DFT results

Task: estimate the r²SCAN result for an O atom (bonded to 1 In and 3 Ga; 2.76 Å from the defect) at an O vacancy holding one H (charge +1; as H on metal; the missing O was bonded to 3 In and 1 Zn; nearest metals In at 2.1 Å, In at 2.1 Å, In at 2.5 Å, Zn at 2.7 Å and Ga at 3.1 Å) in melt-quenched amorphous InGaZnO₄ (quench rate 3 K/ps) (remark: such values missed their lab check; a learned potential made the glass).
Answer: ¹⁷O quadrupole coupling constant (C_Q) 2.65 MHz and EFG asymmetry parameter η 0.43